Crystal & Space group & System & Theory & Remark & Result \\
\hline
trigonal ordered ZnS0.5Se0.5 & P3m1 & (0001) plane strained biaxially by -1.5% & PBE & - & lattice strain Δd/d_0 of the (0001) planes 0.858 % \\
tetragonal ordered PbTi0.5Zr0.5O3 & P4/mmm & - & WC & - & E_f -2.5 eV atom⁻¹ \\
hexagonal Mg2Cu & P6222 & under uniaxial strain of +2% in the [1-100] direction, other dimensions fixed & PBEsol & - & DOS near E_F (about ±0.4 eV) 0.332 states/eV per atom; E_strain 1.794 meV atom⁻¹; uniaxial stress σ (positive in tension) 1.799 GPa \\
cubic ordered Cs0.5Li0.5TaO3 & Fm-3m & - & MACE-MPA-0 (machine-learned potential) & - & lowest optical phonon frequency at Γ (imaginary shown as negative) -221.8 cm^-1 \\
CdZnCl4 & I-4 & -1.5% biaxial strain in the (100) plane & PBEsol & - & atomic volume 27 Å³ per atom \\
rhombohedral PbSnI4 & R-3m & (0001) plane strained biaxially by +0.5% & HSE06 & - & calculated direct band gap 2.528 eV \\
PdTaVS6 & - & sheet & MACE-MPA-0 (machine-learned potential) & - & E_f -0.7 eV atom⁻¹ \\
GePb3C3Sn & Pmm2 & -0.75% uniaxial strain along [100] & r2SCAN & - & atomic volume 21 Å³ per atom \\
PbGeCTe & - & sheet, +2% biaxial strain in its plane & rSCAN & doubtful & E_strain 13.41 meV atom⁻¹ \\
rhombohedral ordered Mg0.2Zn0.8O & R3m & - & PBEsol & - & hole effective mass (harmonic mean over directions) 0.551 m0; G_Hill 40.94 GPa; polycrystalline Young's modulus (Hill) 111.9 GPa; elastic stiffness c11 214.7 GPa; elastic stiffness c12 111.7 GPa \\
monoclinic Hf2Ti2VSi3 & Pm & - & PBE & - & shortest Hf–neighbor distance in the first coordination shell 2.670 Å; distance from hafnium to the furthest atom in its first coordination sphere 2.906 Å \\
VFe2Al & Fm-3m & -3% uniaxial strain along [001] & LDA & without LO-TO splitting & highest optical phonon frequency at Γ 425 cm^-1 \\
rhombohedral ordered Ga0.4Al0.6As0.8Sb0.2 & R3m & (10-10) plane strained biaxially by +3.6% & PBE & - & E_strain 23.01 meV atom⁻¹; average in-plane stress (σ_xx + σ_yy)/2 (tensile > 0) 3.958 GPa \\
W3MoGeSi7 & Pm & -1% biaxial strain in the (010) plane & PET-OMat-S (machine-learned potential) & - & E_strain 4.736 meV atom⁻¹; average in-plane stress (σ_xx + σ_yy)/2 (tensile > 0) -5.526 GPa \\
monoclinic Li2MnFeO4 & P2 & under uniaxial strain of +1.5% in the [010] direction, other dimensions fixed & PET-OMat-S (machine-learned potential) & - & E_strain 1.100 meV atom⁻¹; uniaxial stress σ (positive in tension) 2.470 GPa \\
tetragonal ZnSe (zinc selenide) & P4/nmm & biaxially strained by +3% in the (001) plane, cell otherwise fixed & revPBE+D3(BJ) & - & E_strain 12.51 meV atom⁻¹; average in-plane stress (σ_xx + σ_yy)/2 (tensile > 0) 3.058 GPa \\
rhombohedral ordered Cd0.5Zn0.5SiO3 & R3 & - & PBEsol & doubtful & hole effective mass (harmonic mean over directions) 2.190 m0 \\
monoclinic TaNbO5 & Cm & - & MACE-MPA-0 (machine-learned potential) & - & atomic volume 19 Å³ per atom \\
hexagonal ordered Si0.5Ge0.5 & P-6m2 & - & GFN1-xTB (tight binding) & - & atomic volume 23 Å³ per atom \\
α-cristobalite silica & - & - & revPBE & doubtful: it includes the strain energy of another functional's geometry & relative energy vs. the P6522 polymorph -3.15 meV atom⁻¹ \\
SrCaC2O6 & Pmc21 & +2.25% biaxial strain in the (001) plane & r2SCAN & doubtful & hole effective mass (harmonic mean over directions) 3.737 m0 \\
Sb2SSeI2 & - & nanosheet, both in-plane lattice constants changed by +1.5% & PBE+D3(BJ) & - & E_strain 1.209 meV atom⁻¹; mean in-plane 2D stress (positive = tensile) 0.431 N/m \\
monoclinic PbSi3Ge4 & Cm & - & r2SCAN & - & density ρ 5.145 g/cc; mean distance to the closest neighbouring atom 2.435 Å; length of lattice vector a 15.04 Å; unit-cell parameter b 4.020 Å; cell length c 6.998 Å; β (conventional cell) 117.4 ° \\
B1 lutetium monosulfide & - & - & revPBE & - & DOS near E_F (about ±0.2 eV) 0.410 states/eV per atom; average Fermi velocity 9.521 10⁵ m/s \\